DFT results

r²SCAN+D3(BJ) run on TiSSe (P63mc) (remark: without LO-TO splitting) finished: highest zone-center phonon frequency = 372 cm⁻¹
DFT (PBEsol) run on Na2ZnGeCl6 (R3) (remark: without LO-TO splitting) finished: highest zone-center phonon frequency = 338 cm⁻¹